Calculated properties

* clean GaAs(110) surface, reaction GeH4(g) → GeH3* + H* (dissociative adsorption; GeH3 goes to the Ga atom and H to the As atom) at two bonded surface atoms (bare Ga and bare As), 1.35 nm² supercell: transition-state theory on r²SCAN+rVV10 (remark: this method missed its lab check on barriers) decadic logarithm of the rate per available site in 1/s, from the gas phase over the barrier, at 1 Torr and 400 °C -2.6, decadic logarithm of the rate per available site in 1/s, from the gas phase over the barrier, at 1 Torr and 550 °C -1.4, decadic logarithm of the rate per available site in 1/s, from the gas phase over the barrier, at 1 Torr and 700 °C -0.6, common logarithm of the rate constant in s⁻¹ for the adsorbed reactant to cross the barrier at 400 °C 4.3, common logarithm of the rate constant in s⁻¹ for the adsorbed reactant to cross the barrier at 550 °C 5.8, common logarithm of the rate constant in s⁻¹ for the adsorbed reactant to cross the barrier at 700 °C 6.9
* Si vacancy near the SiO2/Si0.75Ge0.25(110) interface (Si0.75Ge0.25 strained to Si), distance into Si0.75Ge0.25 from interface 1: 8.7 Å, first coordination shell of 3 Ge and 1 Si: HSE06 hybrid DFT (remark: one site in one model; this method missed its lab check) ε(-1/-2) − E_VBM, a-SiO2 4.69 eV, E_CBM(a-SiO2) − ε(-1/-2) 2.78 eV
* ReOF3⁻ formation by electron attachment to gas-phase ReOF4 with loss of a neutral fluorine atom: CCSD(T)//ωB97X-D3(BJ) (remark: not checked against measurements; some of this molecule's thresholds have a large triples correction) thermochemical threshold E_th(0 K) 1.57 eV
* interstitial O near the interface of amorphous Al2O3 on bixbyite In2O3(001), 2.7 Å into the amorphous Al2O3 from interface 2, bonded to 1 Al + 1 In + 1 O at charge +2, bonded to 2 Al + 2 In at charge -2: HSE06 hybrid DFT (remark: one site in one model; a metastable level; its depth differs with its charge; this method missed its lab check) +1/0 thermodynamic transition level with respect to the VBM of bixbyite In2O3 1.00 eV, transition level below conduction band of bixbyite In2O3 (+1/0) 1.60 eV, ε(+1/0) − E_VBM, a-Al2O3 0.65 eV, E_CBM(a-Al2O3) − ε(+1/0) 4.79 eV
* amorphous In-Ga-Zn oxide (In:Ga:Zn = 5:1:6), O atom (bonded to 1 In, 1 Ga and 2 Zn at 2.01 to 2.13 Å), defect-free, quenched sample 5: r²SCAN with semicore states (remark: such values missed their lab check; a learned potential made the glass) C_Q(¹⁷O) -1.84 MHz
* diamond(111), with one H on each top C atom, after replacing 18.3 H per nm² by Cl, 0.88 nm² supercell: HSE06//r²SCAN+rVV10 (remark: a rebuilt layer, which a real surface needn't reach; r2SCAN+rVV10 missed its lab check on level shifts) ΔE_vac vs. the unmodified surface (referenced to the potential deep in the slab) 2.98 eV
* the reactant complex of the gas-phase protolysis CoCl2 + (CH3)3CNH2 → Co((CH3)3CNH)Cl + HCl, quartet: ωB97X-D3(BJ) Co–Cl separation for the bond that undergoes scission in the reaction 2.18 Å, Mayer bond order of the reaction's scissile Co–Cl bond 0.90, H–N separation for the bond that undergoes scission in the reaction 1.02 Å, Mayer bond order of the reaction's scissile H–N bond 0.95, r(Co–N) for the bond made in the reaction 2.07 Å, MBO of the Co–N bond that forms in the reaction 0.45
* a-InZnO (In:Zn = 2:1), In atom (bonded to 5 O; to 6 O without the defect; 2.62 Å from the defect) at an O vacancy holding two H (charge +2; as one H on metal and a hydroxyl; the missing O was bonded to 4 In; nearest metals In at 1.9 Å, In at 2.0 Å, In at 2.4 Å, In at 2.6 Å and In at 3.3 Å): r2SCAN meta-GGA (remark: not checked against measurements; a learned potential made the glass; includes a lasting rearrangement of the glass; without the cell's charged background, about 0.2 eV higher per unit of positive charge; with the core hole its sign may differ) initial-state contribution to the In 1s binding energy shift from the average over In atoms in the defect-free film -0.31 eV, initial-state chemical shift of the In 1s XPS binding energy from the same atom's defect-free value 0.14 eV
* individual Fe adatom on the (110) face of iron: r²SCAN+rVV10 (remark: this method missed its lab check on metal adatoms) adsorption energy referenced to the isolated gas-phase atom (negative if bound) -4.289 eV
* amorphous Al2O3/amorphous InGaZnO4 heterostructure, Al atom (bonded to 4 O at 1.74 to 1.85 Å; 3.2 Å from the defect's centre; 1.0 Å into the amorphous Al2O3 from the interface) at an O vacancy with added H (charge +3; 0.4 Å into the amorphous InGaZnO4 from the interface) in a stack: HSE06 ΔSCF (remark: atoms' shifts narrowly missed their lab check; one small model of the interface; includes a wider rearrangement of the stack; an unsure alignment; atoms move off their sites; the passivant doesn't stay bonded at the defect; the frozen core made Al's shifts 12% off in test molecules) Al 2p core-level shift relative to the same atom in the defect-free structure 1.68 eV
* a-In–Ga–Zn–O with cation ratio In:Ga:Zn = 4:1:1, O atom (bonded to 3 In and 1 Zn; 2.80 Å from the defect) at an O vacancy (charge +2; the missing O was bonded to 2 In and 1 Ga; nearest metals Ga at 2.2 Å, In at 2.3 Å, In at 2.4 Å, Zn at 3.0 Å and In at 3.0 Å): r2SCAN meta-GGA (remark: not checked against measurements; a learned potential made the glass; includes a lasting rearrangement of the glass; without the cell's charged background, about 0.2 eV higher per unit of positive charge; with the core hole its sign may differ) initial-state contribution to the O 1s binding energy shift from the average over O atoms in the defect-free film 0.01 eV, initial-state chemical shift of the O 1s XPS binding energy from the same atom's defect-free value 0.12 eV
* β-gallium sesquioxide in No. 12, Li(Ga)–V(O) complex, charge +2, spin 1, on the Ga site with 4 O at a mean 1.84 Å and the O site with 3 Ga at a mean 1.91 Å, about Cs symmetry, nucleus: Ga with 6 O at 1.92 to 2.06 Å, 2.02 Å from the atom with the most spin, mean of 2 alike: HSE06 hybrid DFT (remark: the isotropic part lacks core polarization) isotropic hyperfine parameter a(⁶⁹Ga) -26.4 MHz, Ga-69 dipolar hyperfine constant A_dip (A∥ = A_iso + 2A_dip) -0.24 MHz